gaseous SbMe2(OSiMe3), name: dimethyl(trimethylsiloxo)antimony; binary-encounter-Bethe (BEB) theory on G0W0 levels//ωB97X-D3(BJ) (remark: not checked against measurements); total ionization cross section at an incident electron energy of 10 eV: 0.270 Å²; total ionization cross section at an incident electron energy of 12 eV: 1.24 Å²; total ionization cross section at an incident electron energy of 15 eV: 3.95 Å²; total ionization cross section at an incident electron energy of 20 eV: 10.2 Å²; total ionization cross section at an incident electron energy of 30 eV: 18.7 Å²; total ionization cross section at an incident electron energy of 50 eV: 25.0 Å²
gaseous Al(CF3)Cl, name: chloro(trifluoromethyl)aluminium; binary-encounter-Bethe (BEB) theory on G0W0 levels//ωB97X-D3(BJ) (remark: not checked against measurements); total ionization cross section at an incident electron energy of 10 eV: 0.0743 Å²; total ionization cross section at an incident electron energy of 12 eV: 0.277 Å²; total ionization cross section at an incident electron energy of 15 eV: 1.12 Å²; total ionization cross section at an incident electron energy of 20 eV: 3.22 Å²; total ionization cross section at an incident electron energy of 30 eV: 6.69 Å²; total ionization cross section at an incident electron energy of 50 eV: 9.88 Å²